ordered ReS0.5Se0.5Te [No. 2] was studied in HISS, where its calculated bandgap energy equals 1.27 eV.
Within HISS, the (110) surface of MgScZnIn [F-43m] (7.2 Å film) is found to have a calculated bandgap energy of 0.00 eV.
Sr2PdAg3Ga4 [No. 115] was studied in HSE, where its calculated bandgap energy equals 0.00 eV.
SnSe3 [No. 11] was studied in HSEsol, where its calculated bandgap energy equals 0.00 eV.
CaCu3AuAl8 [No. 12] was studied in DFT-LDA, where its calculated bandgap energy equals 0.00 eV.
Within r²SCAN, Ba2In [Pnma] is found to have a calculated bandgap energy of 0.00 eV.
KLi2VO4 [No. 121] was studied in PBE0, where its calculated bandgap energy equals 6.37 eV.
Al2PbBr6 [No. 146] was studied in r2SCAN+D3(BJ), where its calculated bandgap energy equals 2.66 eV.
Within GGA-PBEsol, Sn5BiSe6(010) [No. 12] (film 18.6 angstroms in thickness) is found to have a calculated bandgap energy of 0.00 eV.
Experimentally, bulk Ir (phase not stated) has a band gap of 0 eV (metallic, no gap). Within HISS, Ir(10-11) [No. 166] (film 11.7 angstroms in thickness) is found to have a calculated bandgap energy of 0.00 eV.
Within HISS, the (10-10) surface of La2Rh3Ge [P63/mmc] (14.6 Å film) is found to have a calculated bandgap energy of 0.00 eV.
Experimentally, Ga0.2In0.8As (alloy, F-43m) has a band gap of 0.51 eV (film, 300 K, direct, epitaxial single crystal on (100) GaAs, n = 1e17 to 1e18 cm-3, electroreflectance). Within HSEsol, the (100) surface of In4GaAs5 [I-4] (19.0 Å film) is found to have a calculated bandgap energy of 1.19 eV.